First-principles data

crystal, space group, case, functional, result
InAs, F-43m, "Sc on In's site at the coherent twin boundary on (111), a rotation twin, charge 0", DFT (r2SCAN), "Bader charge of Sc at the site nearest the fault plane 1.69 e; nearest-neighbour distance of Sc at the site closest to the fault plane 2.63 Å; Q_Bader(Sc), far from the fault 1.69 e; nearest-neighbor distance of Sc far from the fault 2.633 Å; defect relaxation volume away from the fault, in the bulk-like region 0.1 Å3"
Ag, Fm-3m, Sc_Ag at the (111) intrinsic stacking fault, r2SCAN (VASP), "Bader charge of Sc at the site nearest the fault plane 1.6 e; distance from Sc on the site closest to the fault plane to its nearest Ag neighbor 2.921 Å; off-site shift Δr(Sc) at the site closest to the fault 0.00 Å; Q_Bader(Sc), far from the fault 1.6 e; shortest Sc–Ag bond length far from the fault 2.919 Å; Sc off-site displacement (far from the fault plane) 0.00 Å"
BN, F-43m, "Sc_B at the (111) intrinsic stacking fault, charge state 0", DFT (r2SCAN), "Bader charge of Sc at the site nearest the fault plane 1.80 e; nearest-neighbour distance of Sc at the site closest to the fault plane 1.893 Å; Q_Bader(Sc), far from the fault 1.77 e; nearest-neighbor distance of Sc far from the fault 1.879 Å; defect relaxation volume away from the fault, in the bulk-like region 13.6 Å3"
one Sc atom on free-standing monolayer h-BN with a six-atom hole (one ring), -, where it lands, r2SCAN+rVV10, net atomic charge of Sc from Bader analysis 1.75 e; Hirshfeld magnetic moment of Sc 0.17 μ_B; total magnetic moment 1 μ_B; shortest Sc-N distance 2.11 Å; shortest Sc-B distance 2.38 Å
cubic Sc2O3, -, "H–F complex (H_i–F_O), charge state 0", DFT (r2SCAN), "avg. Bader charge (2 Sc sites, 3.6 Å from defect center) 2.08 e; net atomic charge from Bader analysis for one Sc atom 3.7 Å from the center of the defect 2.07 e; net atomic charge from Bader analysis for one Sc atom 3.8 Å from the center of the defect 2.06 e; net atomic charge from Bader analysis for one O atom 4.0 Å from the center of the defect -1.37 e; net atomic charge from Bader analysis for one O atom 4.1 Å from the center of the defect -1.37 e; avg. Bader charge (2 O sites, 4.2 Å from defect center) -1.38 e"